Simulation summary

Crystal  Space group  Theory  Density of states N(E) averaged over approximately EF ± 0.4 eV [states/eV per atom]
Y3PtAl3Ge2  P-62m  optB88-vdW  0.405